DFT results

crystal	symmetry	case	method	surface energy [J/m2]
YNi4In6	I-42m, tetragonal	(110) slab, no spin	r2SCAN	1.19